We ran PBEsol on diffusion of the pair of substitutional Al and a vacancy on Ni sites along the (110) twin boundary in MnP-type NiSi (remark: not checked against measurements) and found that its defect segregation energy with respect to bulk NiSi (negative = bound) is -1.02 eV.
We ran transition-state theory on HSE06-D3(BJ)//r2SCAN+rVV10 with a ωB97M-V cluster correction on the etch step (*CH2)(*O)2SiF + CH3F(g) → (*CH2)(*O)SiF2 + *OCH3 (CH3F breaking the Si-O back bond; CH2 in place of one of the site's O neighbours) on α-cristobalite SiO₂(101) at a single-silanol coverage of 4.9 groups/nm² (1.63 nm² slab model) (remark: r2SCAN+rVV10 missed its lab check on barriers; a lower path may exist) and found that its log₁₀ of the barrier-crossing rate (s⁻¹ per free site) from the gas phase at 25 °C and 1 Torr is -51.4, its log₁₀ of the barrier-crossing rate (s⁻¹ per free site) from the gas phase at 250 °C and 1 Torr is -28.8, its log₁₀ of the barrier-crossing rate (s⁻¹ per free site) from the gas phase at 600 °C and 1 Torr is -16.5, its log10 of the rate constant in s⁻¹ for reaction from the adsorbed state at 25 °C is -47.3, its log10 of the rate constant in s⁻¹ for reaction from the adsorbed state at 250 °C is -22.3 and its log10 of the rate constant in s⁻¹ for reaction from the adsorbed state at 600 °C is -8.9.